First-principles data

We ran LAK with a full core hole on r2SCAN geometries on an O atom (neighbours Ga at 1.84 Å (which has 4 O), Ga at 1.85 Å (4 O), Zn at 2.10 Å (4 O)) in amorphous Ga-Zn mixed oxide with a molar Ga-to-Zn ratio of 5:1 (defect-free, melt-quenched sample 2, broadened by 1 eV, energy scale aligned to the experimental peak of ZnO) (remark: such values missed their lab check; a learned potential made the glass) and found that its oxygen K-edge XAS onset (0.25 Mb cross-section threshold) is 532.59 eV, its spectral centroid Ec of the oxygen K-edge absorption in the range 528 to 548 eV is 538.59 eV, its O K-edge XANES peak energy (peak 1 of 3) is 534.3 eV, its energy of the 2nd of 3 peaks in the O K-edge XANES is 536.8 eV and its oxygen K-edge NEXAFS peak position (3rd peak out of 3) is 543.5 eV. When an O atom (neighbours Ga at 1.84 Å (which has 4 O), Ga at 1.89 Å (4 O), Zn at 1.96 Å (4 O)) in amorphous In-Ga-Zn oxide (In:Ga:Zn = 1:4:1) (defect-free, quenched sample 7, 1 eV broadening, energy scale calibrated to ZnO's measured peak) is calculated with LAK with a full core hole on r2SCAN geometries (remark: such values missed their lab check; a learned potential made the glass), the oxygen K-edge XAS onset (0.25 Mb cross-section threshold) is 532.41 eV, the spectral centroid Ec of the oxygen K-edge absorption in the range 528 to 548 eV is 538.57 eV, the O K-edge XANES peak energy (peak 1 of 4) is 534.3 eV, the energy of the 2nd of 4 peaks in the O K-edge XANES is 536.1 eV, the oxygen K-edge NEXAFS peak position (3rd peak out of 4) is 537.9 eV and the oxygen K-edge absorption peak energy (4th of 4 peaks) is 542.9 eV. We ran r2SCAN with a full core hole on an O atom (neighbours Ga at 1.85 Å (which has 4 O), Ga at 1.90 Å (3 O), In at 2.16 Å (5 O); 2.93 Å from the defect) at an O vacancy (charge 0; the missing O was bonded to 1 In, 1 Ga and 1 Zn; nearest metals Ga at 1.6 Å, Zn at 1.6 Å, In at 1.9 Å, Ga at 3.5 Å and Ga at 3.6 Å) in a-InGaZnO4 cooled at a rate of 3 × 10¹² K/s (spectrum broadened by 1 eV, photon energies calibrated using the experimental ZnO peak) (remark: such values missed their lab check; a learned potential made the glass) and found that its oxygen K-edge XAS onset (0.25 Mb cross-section threshold) is 532.06 eV, its spectral centroid Ec of the oxygen K-edge absorption in the range 528 to 548 eV is 538.91 eV, its O K-edge XANES peak energy (peak 1 of 3) is 533.6 eV, its energy of the 2nd of 3 peaks in the O K-edge XANES is 538.9 eV and its oxygen K-edge NEXAFS peak position (3rd peak out of 3) is 543.0 eV. We ran r2SCAN with a full core hole on an O atom (of a hydroxyl; neighbours Ga at 2.00 Å (which has 5 O), In at 2.22 Å (6 O), In at 2.32 Å (5 O); H at 0.991 Å; 0.99 Å from the defect) at interstitial H (charge +1; as a hydroxyl; nearest metals Ga at 2.5 Å, Ga at 2.6 Å, In at 2.8 Å, Ga at 2.8 Å and In at 2.9 Å) in amorphous In-Ga oxide (In:Ga = 1:5) (1 eV broadening, energy scale calibrated to ZnO's measured peak) (remark: such values missed their lab check; a learned potential made the glass) and found that its oxygen K-edge XAS onset (0.25 Mb cross-section threshold) is 533.88 eV, its spectral centroid Ec of the oxygen K-edge absorption in the range 528 to 548 eV is 539.54 eV, its O K-edge XANES peak energy (peak 1 of 3) is 535.3 eV, its energy of the 2nd of 3 peaks in the O K-edge XANES is 537.4 eV and its oxygen K-edge NEXAFS peak position (3rd peak out of 3) is 539.2 eV. We ran r2SCAN with half a core hole on an O atom (neighbours Ga at 1.83 Å (which has 4 O), In at 2.05 Å (5 O), In at 2.14 Å (6 O)) in amorphous multicomponent oxide with In, Ga and Zn cations in a mole ratio of 3:2:1 (defect-free, melt-quenched sample 1, broadened by 1 eV, energy scale aligned to the experimental peak of ZnO) (remark: such values missed their lab check; a learned potential made the glass) and found that its oxygen K-edge XAS onset (0.25 Mb cross-section threshold) is 531.68 eV, its spectral centroid Ec of the oxygen K-edge absorption in the range 528 to 548 eV is 538.72 eV, its O K-edge XANES peak energy (peak 1 of 2) is 536.6 eV and its energy of the 2nd of 2 peaks in the O K-edge XANES is 541.4 eV. We ran r2SCAN with a full core hole on an O atom (neighbours In at 2.08 Å (which has 5 O), In at 2.15 Å (5 O), In at 2.15 Å (5 O), In at 2.42 Å (6 O)) in amorphous In-Ga mixed oxide with a molar In-to-Ga ratio of 2:1 (defect-free, melt-quenched sample 1, broadened by 1 eV, energy scale aligned to the experimental peak of ZnO) (remark: such values missed their lab check; a learned potential made the glass) and found that its oxygen K-edge XAS onset (0.25 Mb cross-section threshold) is 531.75 eV, its spectral centroid Ec of the oxygen K-edge absorption in the range 528 to 548 eV is 538.28 eV, its O K-edge XANES peak energy (peak 1 of 3) is 533.5 eV, its energy of the 2nd of 3 peaks in the O K-edge XANES is 538.6 eV and its oxygen K-edge NEXAFS peak position (3rd peak out of 3) is 544.6 eV. We ran r2SCAN with half a core hole on an O atom (neighbours Ga at 1.91 Å (which has 5 O), In at 2.07 Å (5 O), In at 2.15 Å (7 O)) in amorphous In-Ga mixed oxide with a molar In-to-Ga ratio of 1:2 (defect-free, melt-quenched sample 3, broadened by 1 eV, energy scale aligned to the experimental peak of ZnO) (remark: such values missed their lab check; a learned potential made the glass) and found that its oxygen K-edge XAS onset (0.25 Mb cross-section threshold) is 531.69 eV, its spectral centroid Ec of the oxygen K-edge absorption in the range 528 to 548 eV is 538.93 eV, its O K-edge XANES peak energy (peak 1 of 3) is 533.6 eV, its energy of the 2nd of 3 peaks in the O K-edge XANES is 536.2 eV and its oxygen K-edge NEXAFS peak position (3rd peak out of 3) is 538.4 eV.